We ran DFT-r2SCAN on Si replacing Al complexed with a vacancy on the Al sublattice (SiAl–VAl) in aluminum arsenide (AlAs) (charge 0, Cs symmetry, atom: the defect's Si, with 4 As as neighbours) (remark: the ground state's spin is unsure) and found that its on-site IFC along the stiffest principal axis (rest of the lattice fixed) is 13.4 eV/Å², its second-largest eigenvalue of the single-atom Hessian (all other atoms frozen) is 11.1 eV/Å² and its lowest eigenvalue of the single-atom Hessian (all other atoms frozen) is 11.1 eV/Å².
We ran binary-encounter-Bethe (BEB) theory on G0W0 levels//ωB97X-D3(BJ) on gaseous Zr(SiH3)4 (name: tetrakis(silyl)zirconium) (remark: not checked against measurements) and found that its maximum total EI cross section is 25.3 Å² and its electron energy at the peak of the ionisation cross section is 56 eV.
When an In atom (bonded to 6 O at 2.07 to 2.34 Å) in amorphous In-Ga-Zn oxide (In:Ga:Zn = 1:3:2) (defect-free, quenched sample 6) is calculated with HSE06 on r2SCAN geometries (remark: such values missed their lab check, which had only other elements; a learned potential made the glass), the C_Q(¹¹⁵In) is 187 MHz.
We ran PBEsol on rescaled r2SCAN geometries on the Ni-Cl complex formed by replacing two Cu atoms with one Ni and one Cl in copper (Cu) (Fm-3m) (cell with 108 lattice sites, actual separation 3.72 Å, nominal site separation 3.57 Å, 4 mutual host neighbours) (remark: the same calculation in r2SCAN missed its lab check on indium's pairs in Cu and Ag) and found that its E_bind (> 0 attractive, < 0 repulsive) is -0.016 eV.
We ran r2SCAN molecular dynamics on one impact of a neutral 75 eV Ar atom on bare Ru(0001) (incident along the normal, on a line that passes 0.77 Å from Ru at the top and 1.30 Å from Ru 2.0 Å below the top, slab at 0 K, depths below the host's highest atom, negative above it) (remark: one trajectory, not a mean) and found that its ΔE_pot at 133.5 fs is 37.46 eV and its ΔE_pot at 555.3 fs is 20.03 eV.
We ran DFT-r2SCAN on Ti on Si's site in Pd2Si (P-62m) (the lowest of the inequivalent sites) (remark: not checked against measurements) and found that its heat of solution of titanium (references: bulk Ti and bulk Si) is 0.53 eV.
When vanadium replacing In in cubic indium(III) oxide (charge 0, spin 1, on the In site with 6 O at a mean 2.19 Å, about C2 symmetry, nucleus: In with 6 O at 2.16 to 2.21 Å, 3.34 Å from the atom with the most spin, mean of 2 alike) is calculated with DFT-HSE06 (remark: the isotropic part lacks core polarization), the ¹¹⁵In HFC tensor principal value closest to zero is 51.8 MHz, the principal ¹¹⁵In hyperfine coupling constant of intermediate magnitude is 51.9 MHz and the largest-magnitude principal value of the ¹¹⁵In hyperfine tensor is 54.5 MHz.
When amorphous Ni50Zr50 with one Ni atom replaced by Sb (sample mean, one value per site) is calculated with PBEsol on r2SCAN geometries (remark: not checked against measurements; a learned potential made the glass; only 2 sites gave a value), the substitutional formation energy referenced to bulk Sb and bulk Ni is -0.23 eV.
When gaseous Mo(NtBu)Cl (name: (tert-butylimido)chloromolybdenum) is calculated with G0W0@ωB97X-D3(BJ)//ωB97X-D3(BJ) (remark: not checked against measurements), the EB of occupied level 1 (numbered from the HOMO, degenerate levels grouped) is 8.1 eV, the EB of occupied level 2 (numbered from the HOMO, degenerate levels grouped) is 9.0 eV, the EB of occupied level 3 (numbered from the HOMO, degenerate levels grouped) is 10.2 eV, the EB of occupied level 4 (numbered from the HOMO, degenerate levels grouped) is 10.3 eV, the EB of occupied level 5 (numbered from the HOMO, degenerate levels grouped) is 11.3 eV and the EB of occupied level 6 (numbered from the HOMO, degenerate levels grouped) is 11.6 eV.
When a free-standing (100) slab, 0.69 nm thick, of niobium arsenide (NbAs) (I4_1md) (slab of 4 atomic layers, ordered N adlayer (2.4 atoms/nm²) on the top surface, 300 K, transport along [010], projected onto atomic spheres) is calculated with DFT-r2SCAN (remark: magnetic here, unlike the bulk, perhaps spuriously; functionals differ widely on its moments), the G_ads/G_total (ballistic, adsorbed N) is 1.0 %, the proportion of the total ballistic conductance G_bal on the Nb and As atoms of plane 1 from the top is 26.5 %, the proportion of the total ballistic conductance G_bal on the Nb and As atoms of plane 2 from the top is 17.0 %, the proportion of the total ballistic conductance G_bal on the Nb and As atoms of plane 3 from the top is 21.4 % and the proportion of the total ballistic conductance G_bal on the Nb and As atoms of plane 4 from the top is 34.2 %.
We ran r2SCAN-D4/SMD//B3LYP-D4 on H3PO4 attack on an Al(OH)2(H2O)-AsH2 cluster representing AlAs with Al–As bond rupture in aqueous medium (with 3 extra explicit water molecules and 1 M etchant, route where the new group first attaches to the metal) (remark: this method missed its lab check; the metal has fewer neighbors than in many solids, so may react far more easily than its film; the metal may hold too few waters; ωB97M-V's barriers on metals are below measured ones) and found that its maximum Gibbs energy rise from the reactants or any minimum to a later transition state at 25 °C is 38.7 kJ/mol and its log10(k_Eyring/s⁻¹) per bond at 25 °C with 1 mol/L etchant is 6.0.
We ran harmonic transition-state theory on RPBE//rev-vdW-DF2 on the reaction Ni(dmap)* → Ni* + dmap* on Ni/Si-terminated NiSi(010) (axes b < a < c) (dmap: 1-dimethylamino-2-propoxide) and found that its log10 of the rate constant of the forward reaction in s⁻¹ at 200 °C is 6.0, its log10 of the rate constant of the forward reaction in s⁻¹ at 300 °C is 7.2, its log10 of the rate constant of the forward reaction in s⁻¹ at 400 °C is 8.0 and its lg(k_rev/s⁻¹) at 300 °C, site-normalised, unit coverages is 11.6.
We ran ωB97M-V//ωB97X-D3(BJ) on the gas-phase protolysis Ru(MeCp)2 + N2H4 → Ru(NH2NH)(MeCp) + MeCpH (MeCpH: 1-methylcyclopentadiene) and found that its Eckart tunnelling correction κ for the highest-energy TS at 100 °C is 1, its Eckart tunnelling correction κ for the highest-energy TS at 200 °C is 1, its Eckart tunnelling correction κ for the highest-energy TS at 300 °C is 1 and its Eckart tunnelling correction κ for the highest-energy TS at 400 °C is 1.
We ran r2SCAN+rVV10 on the band of the torsion of OH bonded to Hf (the lower in wavenumber of 2 such; one mode per cell) at the reacting site after the step O-Hf(C5H5)(NMe2)(OH)* + H2O → O-Hf(C5H5)(OH)2* + HNMe2 (earlier: HfCp(NMe2)3 binds at O-H and loses NMe2 as HNMe2, then H2O replaces the grafted group's NMe2 with OH, releasing HNMe2) on α-cristobalite SiO2(101) surface with 4.9 single silanol groups per nm² (in-plane cell area of 1.6 nm²) (remark: such values missed their lab check in r2SCAN+rVV10; the product may have lower forms; less sure, as it couples to atoms that were held) and found that its harmonic frequency is 462 cm⁻¹ and its vibrational wavenumber in the harmonic approximation with hydrogen exchanged for deuterium is 350 cm⁻¹.
We ran r2SCAN+rVV10 on the band of the antisymmetric C-H stretch of CH3 bonded to Si (2 modes per cell) at the reacting site before the step F* + SiMe3* → SiMe3F (earlier: SiMe3F dissociates at its bond to F) on bare Mo(110) (1.1 nm² cell) (remark: not checked against measurements) and found that its surface-normal component of the infrared intensity per cell is 3.7 km/mol.
When Ru at an interstitial site (Ru_{i}) in gallium nitride (GaN) (charge +1, spin 1/2, about Cs symmetry, nucleus: Ga with 4 N at 1.90 to 1.94 Å, 4.2 Å from the atom with the most spin) is calculated with DFT-HSE06 (remark: this charge is never the stable one), the nuclear quadrupole coupling constant (NQCC) of gallium-69 is 1.53 MHz, the nuclear quadrupole coupling asymmetry η is 0.84, the N↑ − N↓ in the atom's Voronoi cell is 0.024 electrons, the s-orbital spin population in the atom's PAW sphere is 0.011 electrons, the spin-up minus spin-down p occupation in the atom's PAW sphere is 0.016 electrons and the Nd↑ − Nd↓ in the atom's PAW sphere is 0.001 electrons.
When an O atom (bonded to 1 Ga and 2 Zn; 2.67 Å from the defect) at an O vacancy holding two H (charge 0; as two H on metals; the missing O was bonded to 2 In and 1 Ga; nearest metals Ga at 1.8 Å, In at 2.1 Å, In at 2.5 Å, Ga at 3.0 Å and Zn at 3.0 Å) in amorphous In-Ga-Zn oxide (In:Ga:Zn = 2:3:1) is calculated with LAK on r2SCAN geometries (remark: such values missed their lab check; a learned potential made the glass), the ¹⁷O quadrupolar coupling constant C_Q is 5.41 MHz.
When the acidic hydrolysis of Si(OH)3-OH at the Si-O bond by H3O⁺ in aqueous solution (plus 4 explicit H2O, etchant conc. 1 M, proceeding associatively) is calculated with r2SCAN-D4/SMD//B3LYP-D4 (remark: this method missed its lab check; probably too high, as the hydronium must stay beside the bond), the G(reactant complex) − G(separated reactants) at 25 °C is 20.9 kJ/mol, the G_rel of the intermediate (adduct, 25 °C, separated reactants as reference) is 58.7 kJ/mol, the Gibbs energy change from the separated reactants to transition state 2 (Si–O bond scission accompanied by 2 hydrogen transfers) at 25 °C is 60.4 kJ/mol and the Gibbs free energy change from the separated reactants to the product complex at 25 °C is 13.2 kJ/mol.
When an O atom (of a hydroxyl; neighbours Ga at 1.94 Å (which has 4 O), Zn at 2.03 Å (4 O), Zn at 2.28 Å (5 O); H at 0.986 Å; 0.99 Å from the defect) at interstitial H (charge -1; as a hydroxyl; nearest metals Zn at 2.4 Å, Ga at 2.4 Å, Zn at 2.4 Å, Zn at 2.7 Å and Ga at 3.1 Å) in amorphous In-Ga-Zn oxide (In:Ga:Zn = 2:1:3) is calculated with DFT-r2SCAN (remark: such values missed their lab check; a learned potential made the glass; it may ionize in a larger cell; metals trap two of the electrons, and in HSE06 such forms are almost never as stable as charge +1), the ¹⁷O quadrupolar coupling constant C_Q is -5.20 MHz and the asymmetry parameter of the nuclear quadrupole interaction is 0.47.
We ran TASK on a Ge vacancy near the HfO2/Ge(001) interface (Ge region, 4.7 Å from its upper (001) boundary with HfO2 (interface no. 1), 4 Ge in the site's first coordination shell) (remark: one site in one model; shallow levels aren't counted) and found that its preferred charge state for a Fermi level at the Ge valence-band edge is 0.00 e and its q(EF = EC), Ge is -2 e.
When the band of the C-C stretch of CH bonded to two C and Pt (mixed with the scissor of CH2 bonded to C and Ir; the lower in wavenumber of 2 such; one mode per cell) at the reacting site after the step Pt(MeCp)Me3 → C9H15Pt* + H* (Pt(MeCp)Me3 dissociates at a C-H bond of the ring's methyl) on Ir(111), with a quarter layer of O in fcc hollows (2×2) (1.0 nm² cell) is calculated with DFT-PBEsol (remark: the product may have lower forms), the average length of the stretching bonds is 1.414 Å.
When the reaction Mo((CH3)3CN)2(N(CH3)2)2(g) + 4 SiH3Cl(g) → MoSi2(s) + (CH3)3CNH2(g) + CH3C(CH2)CH3(g) + 2 CH3NCH2(g) + 2 SiCl2(g) + 13/2 H2(g) + 1/2 N2(g) is calculated with ωB97M(2) with measured sublimation enthalpies and rev-vdW-DF2's formation energy of the solid (remark: the same calculation in ωB97M-V missed its lab check), the enthalpy of reaction at 298 K is 2.55 eV.
We ran rev-vdW-DF2 on the Ru(CO)2* fragmentation step giving Ru(CO)* + CO* on a RuAl(110) slab with an Al/Ru mixed termination (remark: this method missed its lab check) and found that its reaction barrier measured from the adsorbed reactant is 0.37 eV.
When freestanding 1T-PtS2 monolayer with one N adatom is calculated with rev-vdW-DF2 (remark: the same atoms are lower as another defect; not checked against measurements), the binding energy of the free neutral atom to the sheet (positive if bound) is 2.69 eV.
We ran DFT-r2SCAN on In replacing Hf complexed with Lu replacing Hf (InHf–LuHf) in monoclinic hafnia (P2_1/c) (total magnetization (μB): 1 for q = -1, 0 for q = -2, metastable minimum for q = -1) (remark: one charge is never the lowest (negative U); the pair isn't bound at some charges; depends on the cell's size; the host also self-traps holes; such energies were too low in their lab check) and found that its vertical photoionization energy for hole emission from charge state -1 is 0.60 eV.
We ran G0W0@ωB97X-D3(BJ)//ωB97X-D3(BJ) on gaseous Ru(CNMe) (name: (methyl isocyanide)ruthenium) (remark: not checked against measurements) and found that its EB of occupied level 7 (numbered from the HOMO, degenerate levels grouped) is 11.7 eV, its EB of occupied level 8 (numbered from the HOMO, degenerate levels grouped) is 13.2 eV, its EB of occupied level 9 (numbered from the HOMO, degenerate levels grouped) is 15.6 eV, its EB of occupied level 10 (numbered from the HOMO, degenerate levels grouped) is 17.8 eV, its EB of occupied level 11 (numbered from the HOMO, degenerate levels grouped) is 24.0 eV and its EB of occupied level 12 (numbered from the HOMO, degenerate levels grouped) is 28.5 eV.
We ran LAK on r2SCAN geometries on a Ga atom (bonded to 4 O; 3.49 Å from the defect) at an O vacancy holding one H (charge +1; as H on metal; the missing O was bonded to 3 In; nearest metals In at 2.0 Å, In at 2.5 Å, In at 3.2 Å, In at 3.3 Å and Ga at 3.5 Å) in amorphous In-Ga-Zn oxide (In:Ga:Zn = 3:2:1) (remark: such values missed their lab check; a learned potential made the glass; the sign means little, as η is near 1) and found that its C_Q(⁷¹Ga) is 15.3 MHz.
We ran rev-vdW-DF2//r2SCAN+rVV10 on the etch step (*Ge)SiBr3 → *GeBr + SiBr2(g) (SiBr2 leaving) on (111) surface of germanium with every outermost atom terminated by a single hydrogen atom (simulation cell of 1.25 nm²) (remark: r2SCAN+rVV10 missed its lab check on barriers; the saddle may be that of another motion) and found that its activation energy barrier is 1.45 eV, its transition-state energy relative to the adsorbed products is 0.21 eV and its effective barrier (largest energy rise from an earlier to a later state along the pathway, including desorption) is 1.77 eV.
We ran DFT-HSE06 on Ge replacing Zr complexed with Ti replacing Zr (GeZr–TiZr) in baddeleyite (zirconium dioxide) (charge +1, spin 1/2, about C1 symmetry, nucleus: O with 3 Zr at 2.06 to 2.16 Å, 2.78 Å from the atom with the most spin) (remark: a lower, rearranged state exists) and found that its a_iso(¹⁷O) is -4.85 MHz, its anisotropic ¹⁷O hyperfine coupling constant b (A∥ = a + 2b) is -4.88 MHz, its ¹⁷O quadrupolar coupling constant CQ is -0.56 MHz, its nuclear quadrupole coupling asymmetry η is 0.29, its N↑ − N↓ in the atom's Voronoi cell is 0.027 electrons and its s-orbital spin population in the atom's PAW sphere is 0.001 electrons.
When V_O in amorphous In-W-O (In:W = 5:1 at. ratio) (site-averaged value) is calculated with r2SCAN + transition-state theory (remark: a learned potential made the glass; not checked against measurements), the log10 of the vacancy jump rate in Hz at 100 °C, lowest-barrier jump, charge state +2 is 4.3, the log10 of the vacancy jump rate in Hz at 250 °C, lowest-barrier jump, charge state +2 is 6.7 and the log10 of the vacancy jump rate in Hz at 400 °C, lowest-barrier jump, charge state +2 is 8.0.
When an O atom (bonded to 3 In and 1 Zn at 2.01 to 2.27 Å) in amorphous InGaZnO_x (In/Ga/Zn molar ratio 5/1/3) (pristine, quenched model 6) is calculated with DFT-r2SCAN (remark: such values missed their lab check; a learned potential made the glass), the ¹⁷O quadrupolar coupling constant C_Q is -2.77 MHz and the asymmetry parameter of the nuclear quadrupole interaction is 0.74.
We ran DFT-r2SCAN on a silicon vacancy near the interface of SiO2 with the (001) surface of relaxed Si0.25Ge0.75 (8.0 Å deep in Si0.25Ge0.75 from interface 1, site coordinated by 3 Ge and 1 Si) (remark: one site in one model; one charge is only metastable; includes a wider rearrangement of the stack; not converged with the cell's size; the same calculation in HSE06 missed its lab check) and found that its -2/-3 CTL relative to the Si0.25Ge0.75 VBM is 0.63 eV and its -3/-4 CTL relative to the Si0.25Ge0.75 VBM is 0.94 eV.